First-principles data

thulium oxysulfide (Tm₂O₂S) [P3̄m1] by PBE -> density ρ 8.44 g/cm³, energy relative to competing phases -89 meV/atom [measured: density = 8.59 g/cm³ (X-ray)]